{"compound": "Hf2 Si4 V3", "space_group": "No. 14", "method": "r²SCAN", "heat of formation [eV per atom]": -0.80}
{"compound": "Ag2 Au1 Mg3 Y3", "space_group": "No. 189", "method": "r²SCAN", "plasma frequency ωp [eV]": 3.77, "Fermi-surface rms average of vF [×10⁵ m/s]": 4.00, "ρ·λ [×10⁻¹⁶ Ω m²]": 15.3, "lowest free-carrier plasma energy [eV]": 3.03, "ħω_p (max) [eV]": 4.92, "electrical resistivity times electron mean free path (ρ·λ) for transport along the best axis [×10⁻¹⁶ Ω m²]": 8.70}
{"compound": "Co2 La1 P2", "space_group": "No. 129", "method": "r²SCAN", "mean imaginary part of the interband dielectric function from 800 to 2500 nm": 25}
{"compound": "Ag3 La3 Sc2", "space_group": "No. 71", "method": "r²SCAN", "electric field gradient Vzz at Sc [×10²¹ V/m²]": -1.07, "asymmetry parameter of the electric field gradient at Sc": 0.15, "absolute value of the nuclear quadrupole coupling constant of scandium [MHz]": 5.67, "highest nuclear quadrupole resonance frequency of scandium [MHz]": 1.21}